DFT results

## cubic CrPdNi$_4$ (F$\bar{4}$3m)
GGA-PBEsol results
remark: not the ground state
density of states N(E) averaged over approximately E$_F$ ± 0.4 eV: 1.620 states/eV per atom
DOS spin polarization near E$_F$: 42.15 %
max. atomic spin moment m$_s$: 2.324 μB

## trigonal CrHfAs$_2$ (P$\bar{3}$m1), +2% (0001) biaxial strain
AM05 results
net magnetization: 0.00 μB/atom

## monoclinic LaSeO$_3$Cl (P2$_1$/m)
DFT-LDA results
bulk modulus K: 41 GPa

## monoclinic Pb$_3$Sn$_3$SeS$_5$ (Cm)
GGA-PBEsol results
softest optical mode frequency at q = 0 (negative if unstable): 44.70 cm-1